DFT results

| Compound | Symmetry | Case | Functional | Result |
|---|---|---|---|---|
| Ca3MoO6 | P21/c | - | DFT-r2SCAN | one-dimensional r.m.s. amplitude of vibration of calcium atoms at 298 K 0.089 Å; one-dimensional r.m.s. amplitude of vibration of molybdenum atoms at 298 K 0.063 Å; one-dimensional r.m.s. amplitude of vibration of oxygen atoms at 298 K 0.094 Å |
| Ca6ZrSe8 | Fm-3m | at T = 300 K | r2SCAN+rVV10 | cubic force at classical thermal amplitudes (% of harmonic) 18; % of heat-carrying phonon scattering from 4ph processes 7; percentage of lattice thermal conductivity from wave-like tunnelling 7 |
| LuY3O6 | C2 | - | DFT-HSE06 | electronic dielectric constant 3.57; refr. index 1.89; n_max − n_min 0.002; sub-bandgap reflectance 0.095; optical polarizability 16.1 Å³ per formula unit |
| SrPdTeO6 | P312 | - | DFT-r2SCAN | one-dimensional r.m.s. amplitude of vibration of strontium atoms at 0 K 0.041 Å; one-dimensional r.m.s. amplitude of vibration of palladium atoms at 0 K 0.030 Å; one-dimensional r.m.s. amplitude of vibration of tellurium atoms at 0 K 0.030 Å; one-dimensional r.m.s. amplitude of vibration of oxygen atoms at 0 K 0.056 Å |